| Crystal | Symmetry | System | Method | Remark | Surface energy [J/m²] |
|---|---|---|---|---|---|
| (001) tetragonal scheelite BiVO4 surface | - | film thickness 8.7 Å | PET-MAD-S 1.6 (machine-learned potential) | - | 0.48 |
| (0001) InGaO3 surface | R-3 | film thickness 18.6 Å | LDA | - | 1.40 |
| (010) TiSi surface | Cmmm | film thickness 6.2 Å | LDA | doubtful: it includes the strain energy of another functional's geometry | 1.46 |
| (10-10) Zr3CN2 surface | P-3m1 | film thickness 8.5 Å | LDA | doubtful: it includes the strain energy of another functional's geometry | 3.26 |